Hf₃RhFe₂Al₃ (space group P-62m) | r²SCAN+rVV10 | enthalpy of formation: -0.45 eV per atom
VOCl, sheet, +4.8% biaxial strain in its plane | r2SCAN | magnetic moment: 0.67 μ_B/atom
LuAgO₂ (space group P6₃/mmc) | WC (remark: doubtful) | orientationally averaged effective hole mass (harmonic average): 1.399 m_0
Zr₃Ru₃Si₂Ge (space group P-62m), P-62m ordering, 50% unlike pairs | PBEsol | mean density of states in a window of roughly ±0.4 eV centred on EF: 0.472 states/eV per atom
MnNi3Co3Pt (space group P4mm) | PET-OMat-S (machine-learned potential) | compression modulus: 165 GPa
C₆H₁₆B₂Cl₄N₂ (space group P-1) | rVV10 (remark: doubtful) | orientationally averaged effective hole mass (harmonic average): 3.121 m_0
ZrTiPd₂Si₂ (space group P-4m2) | WC (remark: doubtful) | effective mass of electrons: 0.83 m_0
HfCo₂Ga (space group Pm-3m) | SCAN+rVV10 | calculated E_gap: 0.00 eV
C₆H₁₁AuCl₂S₃ (space group P2₁2₁2₁), [001] axis strained uniaxially by +1% | BEEF-vdW | orientationally averaged effective hole mass (harmonic average): 5.035 m_0
Bi₂FeAlO₆ (space group P4/mmm) | r2SCAN | mean density of states in a window of roughly ±0.2 eV centred on EF: 0.025 states/eV per atom | spin polarization near the Fermi level: 72.94 % | largest atomic spin magnetic moment: 4.144 μ_B
Ta₂VFe₃ (space group R-3m) | SevenNet-0 (machine-learned potential) | elastic stiffness coefficient c44: 41.15 GPa | Poisson's ratio (Hill): 0.364 | polycrystalline longitudinal sound velocity: 4.464 km/s | transverse sound velocity vt of the polycrystalline aggregate: 2.062 km/s | θD from the mean sound velocity: 291.4 K
La₂MnZnAs₂S₂ (space group P-4m2) | TPSS | magnetic moment: 0.00 μ_B/atom
HfNbF6 (space group Fm-3m), -1% biaxial strain in the (111) plane | r2SCAN | mean density of states in a window of roughly ±0.2 eV centred on EF: 1.347 states/eV per atom | energy difference ΔE with respect to the unstrained lattice: -0.199 meV atom⁻¹ | mean in-plane stress (negative in compression): 0.165 GPa
C₇H₉NO₂S (space group P1), biaxial ε∥ = -0.75%, (100) plane | rVV10 (remark: doubtful: the cell isn't fully relaxed) | effective mass of electrons: 1.85 m_0
CoPt2Pd2 (space group I4/mmm), at 10 GPa | PBEsol | volume per atom: 13.5 Å3/atom
Ti4Au3 (space group I4/mmm) | WC (remark: doubtful: it includes the strain energy of another functional's geometry) | enthalpy of formation: -0.40 eV per atom